Simulation summary

clean Cu(111) surface, surface Cu atom (bonded to 9 Cu, and to C of the adsorbate; 0.1 Å above the adsorbate-free surface's top heavy atom; Cu-Cu 2.50 to 2.59 Å, Cu-adsorbate C 2.40 Å; one of 2 alike) beside reacted Cr(CO)6 (split into C5CrO5 (on Cu) and CO (on Cu)), surface coverage 1.14 nm⁻² by r2SCAN on r2SCAN+rVV10 geometries (remark: other products may be lower) => Bader charge of Cu (ground state) 0.08 e, Bader charge of Cu (with the core hole, counting its charge) 0.57 e, range of the initial-state Cu 2p3/2 shifts over the like atoms (highest less lowest) 0.10 eV
added copper atom in amorphous SiO2 of low density, 0 charge state, average over supercells by r2SCAN meta-GGA (remark: the glass is a bond-switching model) => Bader charge of Cu (at the transition state of migration) 0.15 e, net spin moment (at the transition state of migration) 1 μB, distance from Cu to its nearest atom (at the transition state of migration) 2.38 Å, strain energy of the glass (at the transition state of migration) 1.36 eV
Cu atom inserted into amorphous HfO2, charge state 0, averaged over the lowest-energy site in each cell by r2SCAN meta-GGA (remark: a learned potential made the glass; charge or spin leaves the guest in some cells) => Bader charge of Cu 0.50 e, net spin moment 1 μB
Cu atom inserted into amorphous Al3O3N, charge state +2, averaged over the lowest-energy site in each cell by r2SCAN meta-GGA (remark: a learned potential made the glass; charge or spin leaves the guest in some cells) => Bader charge of Cu 0.64 e, net spin moment 1 μB
Cu atom inserted into amorphous TiSi2O6, charge state +1, averaged over the lowest-energy site in each cell by r2SCAN meta-GGA (remark: a learned potential made the glass) => Bader charge of Cu 0.76 e, net spin moment 0 μB
Cu atom inserted into amorphous Mo2C, relaxed from the largest voids, site-averaged by r2SCAN meta-GGA (remark: a learned potential made the glass) => Bader charge of Cu (at the easiest hop's saddle) -0.21 e, Bader volume of Cu (at the easiest hop's saddle) 12.0 Å³, magnetic moment of Cu (at the easiest hop's saddle) 0.0 μB, distance from Cu to its nearest atom (at the easiest hop's saddle) 2.06 Å
ZrB2 (space group No. 191), Cu substitutional on B by r2SCAN meta-GGA => Bader charge of Cu -0.83 e, magnetic moment of Cu 0.0 μB, relaxation volume 9.0 Å³, shortest Cu-B distance 1.97 Å
trigonal Ta2N (space group P-31m, No. 162), Cu in an interstitial position (Cu_i) by r2SCAN meta-GGA => Bader charge of Cu -0.99 e, magnetic moment of Cu 0.0 μB, relaxation volume 11.3 Å³, shortest Cu-Ta distance 2.35 Å, shortest Cu-N distance 2.55 Å
cubic NbC (space group Fm-3m, No. 225), Cu substituting for Nb (Cu_Nb) by r2SCAN meta-GGA => Bader charge of Cu 0.66 e, magnetic moment of Cu 0.0 μB, relaxation volume -0.8 Å³, shortest Cu-C distance 2.10 Å
tetragonal WSi2 (space group I4/mmm, No. 139), Cu substituting for Si (Cu_Si) by r2SCAN meta-GGA => Bader charge of Cu -0.18 e, magnetic moment of Cu 0.0 μB, relaxation volume 0.7 Å³, shortest Cu-Si distance 2.50 Å, shortest Cu-W distance 2.66 Å
Cu atom inserted into amorphous NbN, relaxed from the largest voids, site-averaged by r2SCAN meta-GGA (remark: a learned potential made the glass) => Bader charge of Cu (at the easiest hop's saddle) 0.39 e, Bader volume of Cu (at the easiest hop's saddle) 11.4 Å³, magnetic moment of Cu (at the easiest hop's saddle) 0.0 μB, distance from Cu to its nearest atom (at the easiest hop's saddle) 1.97 Å